Calculated properties

HSE06 on r2SCAN geometries run on InGaZnO4 in the amorphous state, H on metal at an O vacancy holding two H (charge +2) (remark: such values missed their lab check, which had only other elements; a learned potential made the glass; some sites aren't minima in HSE06; some sites include a lasting rearrangement of the glass) finished: ²H nuclear quadrupole coupling constant C_Q (mean absolute value, 15 sites) = 0.055 MHz, ²H quadrupole coupling e²qQ/h (C_Q), smallest magnitude among 15 sites = 0.026 MHz, upper end of the range of ²H C_Q magnitudes at 15 sites = 0.077 MHz, standard deviation (1σ) of the magnitude of the ²H quadrupolar coupling constant C_Q over 15 sites = 0.012 MHz, size of the quadrupole coupling C_Q of ²H (mean over the 4 sites where it's bonded to 2 In) = 0.048 MHz, size of the quadrupole coupling C_Q of ²H (mean over the 4 sites where it's bonded to 1 In and 1 Ga) = 0.058 MHz